Task: estimate the rSCAN result for Cs4Ge2Cl4IBr3 (space group Amm2).
Answer: harmonic average of the effective mass of holes over crystal directions 0.289 mₑ and median optical excitation energy 6.245 eV

Task: estimate the DFT-r2SCAN result for Pb2Li4S5O (space group Cm, no. 8) (constrained to the Li4Ge2S5O lattice).
Answer: harmonic average of the effective mass of holes over crystal directions 0.876 mₑ

Q: What does rev-vdW-DF2 give for Zr2Hf2S5Se3 (space group Pm, no. 6) ([100]–[010] shear strain: +3%)?
A: The harmonic average of the effective mass of holes over crystal directions is 0.260 mₑ, the E_strained − E_unstrained is 3.363 meV/atom and the shearing stress (τ) is 1.541 GPa.

Q: What does rev-vdW-DF2 give for S (space group C2221, no. 20)?
A: The harmonic average of the effective mass of holes over crystal directions is 1.022 mₑ, the shear modulus (VRH average) is 7.56 GPa, the Hill Young's modulus E_H is 19.06 GPa and the Poisson's ratio (Voigt–Reuss–Hill average) is 0.260.
Experiment gives S (Fddd) a Young's modulus of 19.5 GPa. Experiment gives S (amorphous, glassy) a Poisson's ratio of 0.379 (273 K). Experiment gives S (orthorhombic, Fddd) a shear modulus of 5.3 GPa (single crystal, 298 K, isotropic average).

Task: estimate the TPSS result for C20H16 (space group P-1, no. 2) (at 1.5 GPa) (remark: doubtful).
Answer: harmonic average of the effective mass of holes over crystal directions 2.751 mₑ

Q: What does N12 give for BiCaSe2Br (space group C2/m, no. 12) (+1.5% (001) biaxial strain)?
A: The harmonic average of the effective mass of holes over crystal directions is 3.371 mₑ.

Q: What does rev-vdW-DF2 give for H5AsCl2 (space group Imm2) (remark: doubtful)?
A: The harmonic average of the effective mass of holes over crystal directions is 2.171 mₑ.

Task: estimate the HSE06+D3(BJ) result for C26H8Br2F14N2O4 (space group P-1, no. 2) (remark: doubtful).
Answer: harmonic average of the effective mass of holes over crystal directions 5.375 mₑ

Task: estimate the DFT-r2SCAN result for Pb7S6Se (space group R-3, no. 148) (remark: doubtful).
Answer: harmonic average of the effective mass of holes over crystal directions 0.149 mₑ

Task: estimate the DFT-PBEsol result for Al2IrCoBe8 (space group P-4m2, no. 115) (+1% strain applied along the [100] axis).
Answer: harmonic average of the effective mass of holes over crystal directions 0.311 mₑ, E_strained − E_unstrained 1.123 meV/atom and stress along the uniaxial loading direction (positive for tension) 3.705 GPa

Q: What does HSE06+D3(BJ) give for C9H5N (space group P-1, no. 2) (+1.5% (001) biaxial strain) (remark: doubtful)?
A: The harmonic average of the effective mass of holes over crystal directions is 2.596 mₑ.

Q: What does DFT-PBEsol give for ZnHgMg2Te4 (space group Pm, no. 6)?
A: The harmonic average of the effective mass of holes over crystal directions is 0.151 mₑ.

Q: What does DFT-r2SCAN give for SrCs2S2O8 (space group R-3m, no. 166) (remark: doubtful)?
A: The harmonic average of the effective mass of holes over crystal directions is 7.683 mₑ.

Q: What does rev-vdW-DF2 give for Pb4SSe2Te (space group C2/m) (+1.5% biaxial strain in the (001) plane, other dimensions held) (remark: doubtful)?
A: The harmonic average of the effective mass of holes over crystal directions is 0.134 mₑ.

Task: estimate the DFT (LDA) result for GaAgSe2O8 (space group C2/m, no. 12) (+1.2% strain applied along the [001] axis) (remark: doubtful).
Answer: harmonic average of the effective mass of holes over crystal directions 3.229 mₑ

Q: What does vdW-DF3-opt2 give for C8H5ClN4 (space group P-1, no. 2) (at 4.5 GPa) (remark: doubtful: the cell isn't fully relaxed)?
A: The harmonic average of the effective mass of holes over crystal directions is 1.158 mₑ.

Q: What does DFT-r2SCAN give for SnSi2O6 (space group C222)?
A: The harmonic average of the effective mass of holes over crystal directions is 1.955 mₑ.

Task: estimate the DFT (LDA) result for CFN (space group Imm2) (at 1 GPa).
Answer: harmonic average of the effective mass of holes over crystal directions 2.639 mₑ

Task: estimate the DFT-PBEsol result for 2H-BaNiO3 (space group P63/mmc) (+2% biaxial strain in the (11-20) plane).
Answer: harmonic average of the effective mass of holes over crystal directions 1.947 mₑ, E_strained − E_unstrained 6.203 meV/atom and half-trace of the in-plane stress tensor (compression negative) 3.998 GPa

Task: estimate the DFT-PBEsol result for AgC2N3 (space group Cmcm, no. 63) (remark: doubtful).
Answer: harmonic average of the effective mass of holes over crystal directions 1.241 mₑ

Task: estimate the SCAN+rVV10 result for AlGa2PSe3 (space group Cm, no. 8).
Answer: harmonic average of the effective mass of holes over crystal directions 0.848 mₑ

Task: estimate the DFT-r2SCAN result for RbK5As2 (space group P3m1) (remark: doubtful).
Answer: harmonic average of the effective mass of holes over crystal directions 1.671 mₑ

Task: estimate the DFT-r2SCAN result for TiMg2O4 (space group Imma, no. 74) (-0.8% (010) biaxial strain) (remark: doubtful).
Answer: harmonic average of the effective mass of holes over crystal directions 2.166 mₑ

Task: estimate the DFT-r2SCAN result for CdZnMg2O4 (space group P1, no. 1) (P1 ordering) (remark: doubtful).
Answer: harmonic average of the effective mass of holes over crystal directions 1.310 mₑ